Y₂IrIn in P4/mmm, neutral Vac_Ir center, relative to the pure elements, supercell of 32 atoms
functional: GGA-PBEsol
ΔE_f: 1.2 eV

BeO in P6₃/m, neutral Heᵢ center, Be-rich case, periodic cell with 36 atoms
functional: mBEEF
ΔE_f: 0.4 eV

CaSc₄Se₅ in C2/m, neutral Ca_Sc center (site 1 of 2), relative to the pure elements, supercell of 30 atoms
functional: DFT-LDA
remark: doubtful: it includes the strain energy of another functional's geometry
ΔE_f: -0.6 eV

Zr₂AgAl in P4/mmm, neutral Zr_Ag center, relative to the pure elements, supercell of 32 atoms
functional: GGA-PBEsol
ΔE_f: 0.9 eV

Ti₃Te₅ in P-1, neutral Vac_Ti center (site 4 of 4), Te-rich case, periodic cell with 32 atoms
functional: BEEF-vdW
remark: doubtful: it includes the strain energy of another functional's geometry
ΔE_f: 0.3 eV

RbK3Na2As2 in P3m1, neutral H interstitial, 32-atom cell, from the pure elements
functional: r2SCAN meta-GGA
ΔE_f: 0.4 eV

Cd6ZnS2Se5 in R3m, neutral Zn-on-Cd antisite (site 1 of 6), 42-atom cell, from the pure elements
functional: r2SCAN+D4
remark: doubtful: it includes the strain energy of another functional's geometry
ΔE_f: -0.1 eV

In4GaP3Sb2 in I-4m2, neutral Sb vacancy, 30-atom cell, from the pure elements
functional: r2SCAN meta-GGA
ΔE_f: 1.8 eV

Mo₉NiSi₆ in C2, neutral Vac_Si center (next to 8 Mo and 2 Si), relative to the pure elements, supercell of 32 atoms
functional: DFT-LDA
remark: doubtful: it includes the strain energy of another functional's geometry
ΔE_f: 2.6 eV

Ga₂AlN₃ in P-4m2, neutral Vac_N center (site 1 of 3), relative to the pure elements, supercell of 48 atoms
functional: r2SCAN meta-GGA
remark: doubtful
ΔE_f: 4.2 eV

V₅Mo in P-3m1, neutral vanadium antisite on the Mo site, V-rich case, periodic cell with 36 atoms
functional: PET-MAD-S 1.6 (machine-learned potential)
ΔE_f: 0.0 eV

Ba₂Pd₆SiP in R-3m, neutral Si_Pd center, relative to the pure elements, supercell of 30 atoms
functional: HSE06 hybrid DFT
remark: doubtful: it includes the strain energy of another functional's geometry
ΔE_f: 1.2 eV

Ag7Cu2 in C2/m, neutral Ag vacancy (site 4 of 4), 27-atom cell, Cu-rich
functional: r2SCAN meta-GGA
ΔE_f: 1.0 eV

Mn3Fe8Si5 in Pm-3m, neutral Si-on-Fe antisite, 32-atom cell, from the pure elements
functional: GGA-PBEsol
ΔE_f: 1.8 eV

SrBiAs in Cmcm, neutral Vac_Bi center, relative to the pure elements, supercell of 30 atoms
functional: GGA-PBEsol
remark: doubtful
ΔE_f: 0.8 eV

LiMnO2 in Fddd, neutral Li-on-Mn antisite, 32-atom cell, from the pure elements
functional: SOGGA
remark: doubtful: it includes the strain energy of another functional's geometry
ΔE_f: -0.8 eV

Sr₂Ir₃Rh in R-3m, neutral Vac_Ir center, relative to the pure elements, supercell of 24 atoms
functional: PET-OMat-S (machine-learned potential)
ΔE_f: 1.0 eV

MgHfZr₆ in P4/mmm, neutral Zr_Hf center, relative to the pure elements, supercell of 32 atoms
functional: r2SCAN-L
remark: doubtful: it includes the strain energy of another functional's geometry
ΔE_f: 0.0 eV

Sc₃Pd₂Zn₇ in C2/m, neutral Sc_Zn center (site 2 of 3), relative to the pure elements, supercell of 36 atoms
functional: r2SCAN+SOC
remark: doubtful: it includes the strain energy of another functional's geometry
ΔE_f: 0.4 eV

CuMn5S8 in F-43m, neutral Cu interstitial, 28-atom cell, from the pure elements
functional: r2SCAN meta-GGA
remark: doubtful: it includes the strain energy of another functional's geometry
ΔE_f: 1.5 eV

Au₂Ag₇InSn₂ in P3m1, neutral Vac_In center, relative to the pure elements, supercell of 48 atoms
functional: r2SCAN meta-GGA
remark: doubtful
ΔE_f: 0.0 eV

Sc6InAlN8 in Cm, neutral Sc vacancy (site 5 of 6), 32-atom cell, from the pure elements
functional: vdW-DF3-opt2
remark: doubtful: it includes the strain energy of another functional's geometry
ΔE_f: 9.5 eV

Cd₄HgTe₅ in Cm, neutral Hᵢ center, relative to the pure elements, supercell of 30 atoms
functional: r2SCAN+D3(BJ)
remark: doubtful
ΔE_f: 1.6 eV

Nb₂TiMoC₄ in I-4m2, neutral Nb_Ti center, relative to the pure elements, supercell of 32 atoms
functional: HSE06 hybrid DFT
remark: doubtful: it includes the strain energy of another functional's geometry
ΔE_f: 0.7 eV

InAl6P7 in I-4m2, neutral In interstitial, 28-atom cell, from the pure elements
functional: GGA-PBEsol
ΔE_f: 3.6 eV

Zn2In2S5, neutral In vacancy (4-fold site) in a sheet, 36-atom cell, from the pure elements
functional: MACE-MPA-0+D3(BJ) (machine-learned potential)
ΔE_f: 1.5 eV

KNaMg₂P₂ in P4mm, neutral Vac_P center (site 1 of 2), relative to the pure elements, supercell of 24 atoms
functional: HSE06 hybrid DFT
remark: doubtful: it includes the strain energy of another functional's geometry
ΔE_f: 3.6 eV

Sn₂GeSi in P6₃mc, neutral Vac_Ge center, relative to the pure elements, supercell of 32 atoms
functional: HSE06 hybrid DFT
remark: doubtful: it includes the strain energy of another functional's geometry
ΔE_f: 0.7 eV

Zn₈SeTe₇ in P3m1, neutral Vac_Te center (site 4 of 7), relative to the pure elements, supercell of 48 atoms
functional: DFT-LDA
remark: doubtful: it includes the strain energy of another functional's geometry
ΔE_f: 3.3 eV

ZrIrIn₅ in P4/mmm, neutral Zrᵢ center, relative to the pure elements, supercell of 28 atoms
functional: HSE06 hybrid DFT
remark: doubtful: it includes the strain energy of another functional's geometry
ΔE_f: 1.3 eV

Sn2Ge3 in I41, neutral Ge vacancy (next to 2 Ge and 2 Sn), 30-atom cell, Sn-rich
functional: r2SCAN meta-GGA
ΔE_f: 1.8 eV

Sr₂Ag₃AlSn₄ in P-4m2, neutral Al_Sn center (site 3 of 3), relative to the pure elements, supercell of 30 atoms
functional: r2SCAN meta-GGA
ΔE_f: 0.4 eV